Calculated properties

## amorphous HfO₂ with 6.7 OH/nm², reaction O-H* + SiMe3(OMe) → O-SiMe3* + MeOH (SiMe3(OMe) = methoxytrimethylsilane), 1.19 nm² cell, gas at 10 Pa
transition-state theory on HSE06-D3(BJ)//r2SCAN+rVV10 results
remark: r2SCAN+rVV10 missed its lab check on sticking probabilities; one patch of a glass that a learned potential made
Arrhenius activation energy of the surface reaction starting from the adsorbed state at 250 °C: 1.11 eV
log10 k_fwd (k_fwd in s⁻¹, adsorbed reactant) at 250 °C: 1.0
log10 of the reverse rate constant in s⁻¹ at 250 °C: 3.4
log10 of the reaction probability per surface collision at 250 °C: -5.5

## amorphous InGaZnO4 of low density (5.24 g/cm³), O atom (neighbours Ga at 1.89 Å (which has 4 O), In at 2.05 Å (5 O), In at 2.09 Å (6 O); 3.39 Å from the defect) at interstitial H (charge -1; as H on metal; nearest metals Ga at 1.6 Å, Zn at 2.4 Å, Zn at 2.4 Å, Zn at 2.8 Å and In at 3.0 Å)
LAK on r2SCAN geometries results
remark: such values missed their lab check; a learned potential made the glass; usually not the lowest form at this charge
¹⁷O NMR quadrupolar coupling parameter C_Q: 5.13 MHz
electric field gradient asymmetry parameter: 0.39

## amorphous SiO2 of ordinary density, built by bond switching, one H2 molecule, at one cell's lowest site, centred 2.99 Å from the nearest atom of the undisturbed glass, closest contact H to O 2.64 Å, at rest
r2SCAN+rVV10 results
remark: the glass is a bond-switching model
net AIM charge on the molecule: 0.00 e
intramolecular bond length: 0.747 angstrom
maximum host-atom displacement: 0.03 angstrom
glass strain energy: 0.00 eV

## surface reaction N₂O(ads) → NO(ads) + N(ads) on Ru(0001) precovered with 1.9 ethylcyclopentadienyl groups per nm², 1.59 nm² cell
RPBE//rev-vdW-DF2 results
remark: the clean surface's value is doubtful; the clean surface's cell may differ in width
coverage-induced shift of the transition-state energy from its clean-surface value, both relative to the gas phase: 0.19 eV